DFT results

| crystal | symmetry | functional | cell volume per atom [Å^3/atom] |
|---|---|---|---|
| MgPd3 | P63/mmc | r2SCAN | 15.3 |